Task: estimate the ωB97M-V//ωB97X-D3(BJ) result for the gas-phase dissociation MgH(NMe2) → Mg(NMe2) + H (remark: not checked against measurements).
Answer: ΔE_diss(0 K) 3.08 eV

Q: What does r2SCAN+rVV10 give for HI adsorbed on a bare CoSi2(111) slab with a Si-Co-Si surface trilayer (adsorbed without dissociation, 0.91/nm²) (remark: at best metastable, as a reacted form is lower in r2SCAN+rVV10)?
A: The E_def(surface) is 0.29 eV, the distortion energy of the adsorbate, E_dist,ads is 0.02 eV, the interaction energy of adsorbate and substrate frozen in their adsorbed geometries is -0.76 eV, the ΔEc,nl on adsorption (nonlocal dispersion term) is -0.25 eV, the ΔE_ZPE on adsorption is 0.04 eV and the highest harmonic vibrational frequency of the adsorbate is 1997 cm-1.

Task: estimate the CCSD(T)//ωB97X-D3(BJ) result for the reaction Al(SH)3(g) → Al(SH)2(g) + SH(g) (remark: not checked against measurements).
Answer: ΔE_diss(0 K) 3.97 eV

Q: What does ωB97M-V//r2SCAN+rVV10 give for the reaction HfCp(OMe)3 → Hf(C5H5)(OMe)2* + OMe* (HfCp(OMe)3 = (cyclopentadienyl)trimethoxohafnium) on amorphous WO3 with 4.1 OH/nm² (model of the native oxide on W) (1.46 nm² surface unit cell) (remark: not checked against measurements; one patch of a glass that a learned potential made; other bonds change too)?
A: The reaction energy with the products still adsorbed, referenced to the separated reactants is -1.61 eV.

Q: What does rev-vdW-DF2//r2SCAN+rVV10 give for atomic O adsorbed on hydroxylated wurtzite ZnO(10-10), with 3.0 terminal OH, 3.0 bridging OH and 3.0 H2O per nm² (coverage 0.75 per nm², reacted: O2H (with OH from the surface, on Zn)) (remark: not checked against measurements; other products may be lower)?
A: The reactive adsorption energy from the gas (negative if exothermic) is -2.24 eV.

Task: estimate the r2SCAN-D4//ωB97X-D3(BJ) result for the gas-phase DEA channel PdO(OH) + e⁻ → PdO + OH⁻ (remark: not checked against measurements).
Answer: thermochemical onset at 0 K 1.53 eV

Task: estimate the RPBE result for Al segregated at the Σ5 (310)[001] symmetric tilt grain boundary in fcc Cu (0.81 nm² per solute atom) (remark: only its sign in r2SCAN was checked against measurements).
Answer: change in Griffith work of interfacial separation per solute atom (Rice-Wang, negative if embrittling), solute at the energetically preferred site on either fracture surface 0.14 eV

Task: estimate the HSE06 on r2SCAN geometries result for a Zn atom (bonded to 4 O; 3.24 Å from the defect) at interstitial H (charge +1; as a hydroxyl; nearest metals Ga at 2.3 Å, Zn at 2.4 Å, Zn at 2.5 Å, Ga at 2.6 Å and Zn at 3.2 Å) in non-crystalline InGaZnO4 formed by cooling at 3 kelvin per picosecond (remark: such values missed their lab check; a learned potential made the glass).
Answer: ⁶⁷Zn quadrupole coupling C_Q (eQV_zz/h) 15.5 MHz

Task: estimate the optB88-vdW//rev-vdW-DF2 result for BN* → B* + N* on Mo(321) (remark: the same calculation in rev-vdW-DF2 missed its lab check).
Answer: activation energy from the adsorbed reactant 1.57 eV

Q: What does rev-vdW-DF2 give for N2H4* → NH2NH* + H* on Ir(111) at a MeCp precoverage of 1.2 nm⁻² (1.61 nm² surface supercell) (remark: this method missed its lab check on clean surfaces' barriers; the clean surface's cell may differ in width)?
A: The ETS(covered) − ETS(clean), both relative to the gas phase is 0.31 eV.

Task: estimate the scalar-relativistic ωB97M-V result for the He–Ba pair (neutral atoms, isolated) (state: lowest found, energy reference: free atoms) (remark: not checked against measurements).
Answer: pair interaction energy at an interatomic distance of 3.75 Å 0.052 eV and pair interaction energy at an interatomic distance of 4 Å 0.030 eV

Task: estimate the rev-vdW-DF2 result for the reaction SiCl2CH3* → SiClCH3* + Cl* on Ni/Si-terminated NiSi(111).
Answer: transition-state Si–Cl bond length for the bond being broken 2.98 Å, ν‡ (magnitude of the imaginary frequency, fixed slab) 60 cm-1, transition-state net Bader charge of the adsorbate -0.33 e and ZPE(TS) − ZPE(reactant state) -0.03 eV

Q: What does r2SCAN on r2SCAN+rVV10 geometries give for a C atom (in C4H12HfO4; bonded to 3 H and O; C-O 1.46 Å) of reacted Hf(OMe)4 (inserted into a surface Ge-Si bond) on Si0.5Ge0.5(100)-(2×1):H with one H per dimer atom (θ = 0.82 nm⁻²) (remark: one random arrangement of the alloy; other products may be lower)?
A: The Bader charge on C in the ground state is 0.33 e.

Task: estimate the RPBE//r2SCAN+rVV10 result for the reaction Sc* + 3 F* + 3 Si(CH3)3(OCH3)(g) → Sc vacancy + Sc(OCH3)3(g) + 3 SiF(CH3)3(g) at a top Sc atom (originally bonded to 5 F) on (100) ScF3 at the fivefold site (surface unit cell of 1.62 nm²) (remark: r2SCAN+rVV10 missed its lab check on which materials etch; the vacancy's form may be peculiar to r2SCAN+rVV10).
Answer: ΔE_overall per atom removed 4.51 eV

Task: estimate the r2SCAN+rVV10 result for a free-standing (111) film of 2 cation layers cut from polar orthorhombic (Pca21) Hf0.5Zr0.5O2 (polar axis c, Hf and Zr in alternate planes, with 4 × (O replaced by 2 F) on each face per 45 Å² cell) (remark: not checked against measurements; it may have no barrier to the lower form; only metastable).
Answer: average metal–oxygen bond distance for O bonded to 3 cations at the negatively poled surface 2.07 Å, mean QTAIM charge of O coordinated by 3 cations at the negative-polarization surface -1.28 e, average metal–oxygen bond distance for O bonded to 4 cations at the negatively poled surface 2.21 Å and mean QTAIM charge of O coordinated by 4 cations at the negative-polarization surface -1.32 e

Task: estimate the r2SCAN-D4//ωB97X-D3(BJ) result for the gas-phase dissociative electron attachment e⁻ + WF5(OSiMe3) → WF4(OSiMe3) + F⁻ (remark: not checked against measurements).
Answer: thermochemical onset at 0 K 2.12 eV